DFT results

Within r2SCAN-D4//ωB97X-D3(BJ), gas-phase dissociative attachment (e + TaCl₄(OSiH₃) → SiH₃O⁻ + TaCl₄) (remark: not checked against measurements) is found to have a 0 K thermochemical threshold energy of 1.58 eV.